1. monoclinic SnGeO₄ [#14], (001) plane strained biaxially by +1%, remaining dimensions unchanged: PBE mean distance to the closest neighbouring atom 1.944 Å, shortest Ge nearest-neighbour distance 1.900 Å, maximum first-shell bond length around germanium 2.012 Å
2. SiGe3 [P3m1], +1.5% biaxial strain in the (0001) plane, other dimensions held: LDA mean distance to the closest neighbouring atom 2.417 Å, shortest Ge nearest-neighbour distance 2.383 Å, maximum first-shell bond length around germanium 2.457 Å
3. Ta₄WS₁₀, two-dimensional crystal: PBE mean distance to the closest neighbouring atom 2.462 Å, distance between the outermost atomic planes 3.162 Å, unit-cell edge length a 3.309 Å, b 28.74 Å, mean W-site bond distance (CN = 6) 2.442 Å
4. tetragonal HfTiN₂ [#123], +1.2% shear deformation between [100] and [001]: r2SCAN mean distance to the closest neighbouring atom 2.198 Å, shortest Hf nearest-neighbour distance 2.198 Å, maximum first-shell bond length around hafnium 2.200 Å
5. Rb3TiF7 [P4/mbm], +1% biaxial strain in the (001) plane, other dimensions held: PBE mean distance to the closest neighbouring atom 2.271 Å, shortest Rb nearest-neighbour distance 2.844 Å, maximum first-shell bond length around rubidium 3.150 Å
6. orthorhombic HfNiGeSi [#31], (010) plane strained biaxially by +2.4%, remaining dimensions unchanged: PBEsol mean distance to the closest neighbouring atom 2.471 Å, shortest Ni nearest-neighbour distance 2.365 Å, maximum first-shell bond length around nickel 2.444 Å
7. rhombohedral BiSb₃Se₃Te₃ [#160], +1.6% uniaxial deformation along [100], cell otherwise fixed: PBE+D3(BJ) mean distance to the closest neighbouring atom 2.952 Å, shortest Se nearest-neighbour distance 2.821 Å, maximum first-shell bond length around selenium 3.092 Å
8. Al4TeSe2S [P3m1], on the lattice of Ga4TeSe2S: PBE+D3(BJ) mean distance to the closest neighbouring atom 2.481 Å, mean Al-site bond distance (CN = 4) 2.505 Å
9. TiPdSi2 [P21/m], +1.6% biaxial strain in the (100) plane, other dimensions held: PBE mean distance to the closest neighbouring atom 2.456 Å, shortest Ti nearest-neighbour distance 2.594 Å, maximum first-shell bond length around titanium 2.796 Å
10. HfSn₂S₄Se₂, two-dimensional crystal, isotropic in-plane strain of +2.4%: PBE mean distance to the closest neighbouring atom 2.622 Å, distance between the outermost atomic planes 3.123 Å, shortest Se nearest-neighbour distance 2.714 Å, maximum first-shell bond length around selenium 2.792 Å
11. Co3NiSi8 [C2/m], +2.4% biaxial strain in the (100) plane, other dimensions held: PBE mean distance to the closest neighbouring atom 2.341 Å, shortest Co nearest-neighbour distance 2.325 Å, maximum first-shell bond length around cobalt 2.370 Å
12. Ge7C [P3m1], +1.5% shear strain between [0001] and [1-100]: PBEsol mean distance to the closest neighbouring atom 2.281 Å, shortest C nearest-neighbour distance 1.991 Å, maximum first-shell bond length around carbon 2.016 Å